With DFT (r2SCAN), we obtain for tetragonal Cs2Ag2TiSe4 [P42/mcm, No. 132] (using the Cs2Ag2TiS4 cell parameters) a mean electron effective mass of 0.83 m_e.